* NaCrSe2 (P-3m1), Ni substituting for Cr, 1 in 9: DFT-LDA calculated E$_{gap}$ (HOMO-LUMO) 0.000 eV